Computed values

We ran r²SCAN+rVV10 with HSE06 band edges on the SnO(001)/BiOF(001) heterointerface (remark: this method missed its lab check) and found that its CBO (SnO − BiOF) is -0.99 eV.

We ran r²SCAN+rVV10 with HSE06 band edges on Fm-3m PbF2(110) on Pbcn CaB2O4(001) and found that its CBO (PbF$_2$ − CaB$_2$O$_4$) is -2.06 eV.

We ran r²SCAN+rVV10 with HSE06 band edges on the Bi$_2$O$_2$Se(103)/cubic CdS(110) heterointerface and found that its CBO (Bi$_2$O$_2$Se − CdS) is -0.56 eV.

We ran r²SCAN+rVV10 with HSE06 band edges on the Bi$_2$S$_3$(100)/PrScO$_3$(100) heterointerface (remark: 4f levels left out) and found that its CBO (Bi$_2$S$_3$ − PrScO$_3$) is -3.18 eV.

When the Ca$_2$Si(011)/Bi$_4$Ge$_3$O$_{12}$(110) heterointerface is calculated with r²SCAN+rVV10 with HSE06 band edges (remark: this method missed its lab check), the CBO (Ca$_2$Si − Bi$_4$Ge$_3$O$_{12}$) is -0.92 eV.

We ran r²SCAN+rVV10 with HSE06 band edges on the BaB$_2$O$_4$(11$\bar{2}$0)/Bi$_2$Te$_2$S(0001) heterointerface (remark: this method missed its lab check) and found that its CBO (BaB$_2$O$_4$ − Bi$_2$Te$_2$S) is 4.61 eV.

We ran r²SCAN+rVV10 with HSE06 band edges on the Si(100)/BiInO$_3$(110) heterointerface (remark: this method missed its lab check) and found that its CBO (Si − BiInO$_3$) is -1.08 eV.

When F-43m CdS(100) on I-42d MgGeAs2(001) is calculated with r²SCAN+rVV10 with dielectric-dependent hybrid r²SCAN band edges (remark: not checked against measurements), the CBO (CdS − MgGeAs$_2$) is -0.18 eV.

We ran r²SCAN+rVV10 with HSE06 band edges on the Sc$_2$O$_3$(100)/PbS(100) heterointerface (remark: this method missed its lab check) and found that its CBO (Sc$_2$O$_3$ − PbS) is 2.69 eV.

When Ia-3 Y2O3(110) on Fm-3m PbSe(110) is calculated with r²SCAN+rVV10 with HSE06 band edges (remark: this method missed its lab check), the CBO (Y$_2$O$_3$ − PbSe) is 3.06 eV.

We ran r²SCAN+rVV10 with HSE06 band edges on the LaInO$_3$(110)/GeSb$_2$Te$_4$(0001) heterointerface (remark: this method missed its lab check) and found that its CBO (LaInO$_3$ − GeSb$_2$Te$_4$) is 2.63 eV.

We ran r²SCAN+rVV10 with HSE06 band edges on the NdOCl(001)/CaMg$_2$Bi$_2$(0001) heterointerface (remark: 4f levels left out; this method missed its lab check) and found that its CBO (NdOCl − CaMg$_2$Bi$_2$) is 0.12 eV.

We ran r²SCAN+rVV10 with HSE06 band edges on the PbS(100)/Cu$_2$CdSiSe$_4$(010) heterointerface (remark: this method missed its lab check) and found that its CBO (PbS − Cu$_2$CdSiSe$_4$) is 0.04 eV.

When Pm-3m KZnF3(100) on P4/nmm PbClF(001) is calculated with r²SCAN+rVV10 with HSE06 band edges (remark: this method missed its lab check), the CBO (KZnF$_3$ − PbClF) is 2.72 eV.

When the Bi$_2$Se$_3$O$_{10}$(100)/PbS(111) heterointerface is calculated with r²SCAN+rVV10 with HSE06 band edges (remark: this method missed its lab check), the CBO (Bi$_2$Se$_3$O$_{10}$ − PbS) is -0.25 eV.

When the SrSnO$_3$(010)/CsPbCl$_3$(100) heterointerface is calculated with r²SCAN+rVV10 with HSE06 band edges (remark: this method missed its lab check), the CBO (SrSnO$_3$ − CsPbCl$_3$) is -0.26 eV.

When the Si$_3$Ge(112) [diamond structure (110)]/Bi$_2$Sn$_2$O$_7$(110) heterointerface is calculated with r²SCAN+rVV10 with HSE06 band edges, the CBO (Si$_3$Ge − Bi$_2$Sn$_2$O$_7$) is -0.25 eV.

We ran r²SCAN+rVV10 with HSE06 band edges on Fm-3m PbF2(110) on Cmcm SnSe(010) and found that its CBO (PbF$_2$ − SnSe) is 1.95 eV.

We ran r²SCAN+rVV10 with HSE06 band edges on the KN$_3$(001)/PbSe(100) heterointerface (remark: this method missed its lab check) and found that its CBO (KN$_3$ − PbSe) is 2.86 eV.

When the PdSe$_2$(001)/NdS$_2$(100) heterointerface is calculated with r²SCAN+rVV10 with HSE06 band edges (remark: 4f levels left out), the CBO (PdSe$_2$ − NdS$_2$) is 0.24 eV.

When the InSe(0001) [P$\bar{6}$m2]/PbS(111) heterointerface is calculated with r²SCAN+rVV10 with HSE06 band edges (remark: this method missed its lab check), the CBO (InSe − PbS) is -0.27 eV.

When the GeSb$_2$Te$_4$(0001)/SiC(110) [F$\bar{4}$3m] heterointerface is calculated with r²SCAN+rVV10 with HSE06 band edges (remark: this method missed its lab check), the CBO (GeSb$_2$Te$_4$ − SiC) is -0.68 eV.

We ran r²SCAN+rVV10 with HSE06 band edges on the BiI$_3$(0001)/CaWO$_4$(112) heterointerface (remark: this method missed its lab check) and found that its CBO (BiI$_3$ − CaWO$_4$) is -2.24 eV.

When the AgAlTe$_2$(110)/BiOF(001) heterointerface is calculated with r²SCAN+rVV10 with HSE06 band edges (remark: this method missed its lab check), the CBO (AgAlTe$_2$ − BiOF) is 0.99 eV.

We ran r²SCAN+rVV10 with HSE06 band edges on Cmcm TlI(010) on Fm-3m Cs2PtCl6(110) (remark: this method missed its lab check) and found that its CBO (TlI − Cs$_2$PtCl$_6$) is 1.35 eV.

When the BeO(11$\bar{2}$0)/Bi$_4$Si$_3$O$_{12}$(100) heterointerface is calculated with r²SCAN+rVV10 with HSE06 band edges (remark: this method missed its lab check), the CBO (BeO − Bi$_4$Si$_3$O$_{12}$) is 4.20 eV.

We ran r²SCAN+rVV10 with HSE06 band edges on the AlF$_3$(11$\bar{2}$0)/Bi$_2$Se$_3$O$_{10}$(110) heterointerface (remark: this method missed its lab check) and found that its CBO (AlF$_3$ − Bi$_2$Se$_3$O$_{10}$) is 2.81 eV.

When the Pb$_2$ZrTiO$_6$(110) [perovskite (100)]/Ga$_2$AsP(100) [zincblende (110)] heterointerface is calculated with r²SCAN+rVV10 with HSE06 band edges (remark: this method missed its lab check), the CBO (Pb$_2$ZrTiO$_6$ − Ga$_2$AsP) is -0.93 eV.

We ran r²SCAN+rVV10 with HSE06 band edges on the hexagonal CdS(11$\bar{2}$0)/BiCuS$_2$(001) heterointerface (remark: this method missed its lab check) and found that its CBO (CdS − BiCuS$_2$) is 0.35 eV.

We ran r²SCAN+rVV10 with HSE06 band edges on the Ca$_2$Nb$_2$O$_7$(110)/PbS(110) heterointerface (remark: this method missed its lab check) and found that its CBO (Ca$_2$Nb$_2$O$_7$ − PbS) is 0.17 eV.

When the Bi$_2$O$_2$Te(101)/trigonal La$_2$O$_3$(01$\bar{1}$1) heterointerface is calculated with r²SCAN+rVV10 with HSE06 band edges, the CBO (Bi$_2$O$_2$Te − La$_2$O$_3$) is -2.85 eV.

When the Bi$_2$O$_2$S(021)/MgTe(10$\bar{1}$0) heterointerface is calculated with r²SCAN+rVV10 with HSE06 band edges (remark: this method missed its lab check), the CBO (Bi$_2$O$_2$S − MgTe) is -2.10 eV.